| Formula | Symmetry | Case | Theory | Remark | Electron band mass [mₑ] | measured |
|---|---|---|---|---|---|---|
| C10H10At2N2Pd | C2/m | - | r²SCAN+SOC | doubtful | 0.48 | - |
| C4H4N8 | No. 14 | at 0.5 gigapascals | r²SCAN+D3(BJ) | - | 1.56 | - |
| SnHf2S5Se | No. 156 | under biaxial strain of +3% in the (0001) plane | r²SCAN+D3(BJ) | - | 0.61 | - |
| Ga2CuAgO4 | P-6m2 | - | PBEsol | - | 0.42 | - |
| WTiK2N4 | No. 82 | - | WC | - | 0.74 | - |
| Na2InBiI6 | R3 | -0.5% biaxial strain in the (0001) plane | PBEsol | doubtful | 0.52 | - |
| N-Nb2O5 | - | under biaxial strain of +1.5% in the (100) plane | r2SCAN | - | 0.68 | unstrained Nb2O5 (phase not stated): electron mass = 3 m_e (density-of-states) |
| Li4Rb3KTe4 | No. 107 | under biaxial strain of -1% in the (001) plane | HISS | - | 0.26 | - |
| Al4B2N4AsP | No. 8 | using the Ga4B2N4AsP cell parameters | r2SCAN | - | 0.33 | - |
| C4H4S2 | No. 4 | - | rVV10 | doubtful | 4.34 | - |
| ordered CdS0.25Se0.75 | No. 25 | using the Hg4SSe3 cell parameters | r2SCAN | - | 0.10 | - |
| HgZn2CdSe4 | No. 82 | - | HSE06 | - | 0.10 | - |
| C6H18BGaO | No. 14 | at 0.5 gigapascals | optB88-vdW | - | 0.90 | - |
| IrKS2 | No. 164 | - | TM | - | 0.44 | - |
| Al3Ga3S6TeSe2 | Cm | +2% biaxial strain in the (001) plane | HSE06 | - | 0.27 | - |
| BaBe2ZnB2O6F2 | P-3 | at 4 GPa | r2SCAN | - | 0.62 | - |